V_O with 2 added H near the a-HfO2/a-In3GaZn2O8 interface, 0.1 Å into the amorphous HfO2 from interface 1 by HSE06 (remark: one site in one model; one charge is only metastable; the passivant doesn't stay bonded at the defect; a nearby site is lower; a lower state of another sort isn't counted; this method missed its lab check) → Et − Ev (+4/+2), a-In3GaZn2O8 2.38 eV
V_O near the a-Al2O3/a-In3GaZn2O8 interface, 4.2 Å into the amorphous In3GaZn2O8 from interface 2, at a site bonded to 3 In by r²SCAN (remark: one site in one model; a metastable level in HSE06; the glass itself may hold the carrier; the same calculation in HSE06 missed its lab check) → Et − Ev (+1/0), a-In3GaZn2O8 1.18 eV